Simulation summary

initially unpassivated iridium (111) surface with nitrogen adsorbed to an areal density of 5.2 atoms/nm², reaction N(g) → N(surface), in-plane supercell area: 0.76 nm2
functional: RPBE//r2SCAN+rVV10
remark: r2SCAN+rVV10 missed its lab check
mean ΔE_rxn from zero up to this coverage: -4.76 eV

initially bare wurtzite ZnO(10-10), after adsorbing 4.5 H per nm², reaction H(g) → H(surface), 1.34 nm² cell
functional: r2SCAN+rVV10
remark: not checked against measurements
mean ΔE_rxn from zero up to this coverage: -2.55 eV

reconstructed, initially clean β-Ga2O3(010) surface with 10.2 adsorbed H atoms per nm², reaction 1/2 H2(g) → H(surface), in-plane supercell area: 1.37 nm2
functional: r2SCAN+rVV10
remark: not checked against measurements; a rebuilt layer, which a real surface needn't reach
mean ΔE_rxn from zero up to this coverage: -0.59 eV
ΔEr averaged over the coverage interval starting at 7.3 nm⁻² and ending at this coverage: -0.42 eV

initially bare Al(111), after adsorbing 14.5 Br per nm², reaction Br(g) → Br(surface), 0.83 nm² cell
functional: RPBE//r2SCAN+rVV10
remark: r2SCAN+rVV10 missed its lab check; a rebuilt layer, which a real surface needn't reach
mean ΔE_rxn from zero up to this coverage: -2.41 eV

HF-modified α-MoO3(010) (10.8 molecules/nm² adsorbed on the bare surface), reaction HF(g) → HF(surface, split or whole), in-plane supercell area: 1.29 nm2
functional: rev-vdW-DF2//r2SCAN+rVV10
remark: not checked against measurements; a rebuilt layer, which a real surface needn't reach; the slab may be too thin
mean ΔE_rxn from zero up to this coverage: -0.45 eV
ΔEr averaged over the coverage interval starting at 7.0 nm⁻² and ending at this coverage: -0.40 eV

initially bare HfO2(-111) (monoclinic phase), 5.3 O/nm² exchanged, 2 Cl in for every O out, reaction O(surface) + 2 HCl(g) → 2 Cl(surface) + H2O(g), in-plane supercell area: 1.31 nm2
functional: RPBE//r2SCAN+rVV10
remark: not checked against measurements; a rebuilt layer, which a real surface needn't reach
mean ΔE_rxn from zero up to this coverage: -0.41 eV
ΔEr averaged over the coverage interval starting at 3.1 nm⁻² and ending at this coverage: 0.07 eV

bare 2×1-reconstructed diamond(100), dimers symmetric, following fluorine adsorption to 15.8 × 10¹⁴ cm⁻², reaction F(g) → F(surface), in-plane supercell area: 1.01 nm2
functional: HSE06//r2SCAN+rVV10
remark: r2SCAN+rVV10 missed its lab check on metals; r2SCAN+rVV10's magnetism here may be an artefact
mean ΔE_rxn from zero up to this coverage: -4.49 eV

hydroxylated rutile SnO2(110), with 4.7 terminal OH and 4.7 bridging OH per nm², after replacing 7.0 OH per nm² by F, reaction OH(surface) + HF(g) → F(surface) + H2O(g), 1.29 nm² cell
functional: HSE06//r2SCAN+rVV10
remark: not checked against measurements; sensitive to the slab's thickness
mean ΔE_rxn from zero up to this coverage: -0.11 eV
ΔEr averaged over the coverage interval starting at 4.7 nm⁻² and ending at this coverage: 0.16 eV

germanium (100) surface, initially bare with p(2×2) buckled dimers, with 7.8 × 10¹⁴ F atoms/cm² adsorbed, reaction F(g) → F(surface), in-plane supercell area: 1.28 nm2
functional: r2SCAN+rVV10
remark: this method missed its lab check on metals; a rebuilt layer, which a real surface needn't reach
mean ΔE_rxn from zero up to this coverage: -4.56 eV

reconstructed clean β-Si3N4(0001) surface after replacement of 0.7 N atoms per nm² with 3 Cl each, reaction N(surface) + 3 HCl(g) → 3 Cl(surface) + NH3(g), in-plane supercell area: 1.50 nm2
functional: r2SCAN+rVV10
remark: not checked against measurements; a rebuilt layer, which a real surface needn't reach; its edge-sharing tetrahedra may be unusually reactive
mean ΔE_rxn from zero up to this coverage: -6.64 eV

initially unpassivated molybdenum (110) surface with fluorine adsorbed to an areal density of 14.3 atoms/nm², reaction F(g) → F(surface), in-plane supercell area: 0.84 nm2
functional: RPBE//r2SCAN+rVV10
remark: r2SCAN+rVV10 missed its lab check
mean ΔE_rxn from zero up to this coverage: -4.51 eV

(100)-(2×1) Si0.5Ge0.5 with a single H on each dimer atom, having adsorbed 0.8 HF per nm², reaction HF(g) → HF(surface, split or whole), in-plane supercell area: 1.23 nm2
functional: r2SCAN+rVV10
remark: this method missed its lab check on metals; a rebuilt layer, which a real surface needn't reach; one random arrangement of the alloy
mean ΔE_rxn from zero up to this coverage: -1.21 eV

4H-SiC(0001), with one H on each top Si atom, after adsorbing 6.1 O per nm², reaction 1/2 O2(g) → O(surface), in-plane supercell area: 0.98 nm2
functional: RPBE//r2SCAN+rVV10
remark: r2SCAN+rVV10 missed its lab check on metals; a rebuilt layer, which a real surface needn't reach; on the hexagonally stacked one of this polytype's two terraces; this coverage is unstable against its neighbours, or a lower structure was missed
mean ΔE_rxn from zero up to this coverage: -3.29 eV
ΔEr averaged over the coverage interval starting at 2.0 nm⁻² and ending at this coverage: -3.43 eV

MgO(100), bare before modification, with each of 0.7 O per nm² replaced by 2 Cl, reaction O(surface) + 2 HCl(g) → 2 Cl(surface) + H2O(g), in-plane supercell area: 1.41 nm2
functional: rev-vdW-DF2//r2SCAN+rVV10
remark: not checked against measurements
mean ΔE_rxn from zero up to this coverage: -0.67 eV

O-adsorbed NiAl(110) (θ = 26.0 O/nm², initially adsorbate-free surface), reaction H2O(g) → O(surface) + H2(g), in-plane supercell area: 0.92 nm2
functional: r2SCAN+rVV10
remark: this method missed its lab check; a rebuilt layer, which a real surface needn't reach
mean ΔE_rxn from zero up to this coverage: -1.64 eV

GaN(0001) with every outermost Ga singly capped (OH:H2O = 3:1), after adsorptive uptake of 7.6 HF nm⁻², reaction HF(g) → HF(surface, split or whole), in-plane supercell area: 1.05 nm2
functional: r2SCAN+rVV10
remark: not checked against measurements; a rebuilt layer, which a real surface needn't reach; the polar slab has an unscreened field; the starting surface has a lower form
mean ΔE_rxn from zero up to this coverage: -1.09 eV
ΔEr averaged over the coverage interval starting at 5.7 nm⁻² and ending at this coverage: -1.09 eV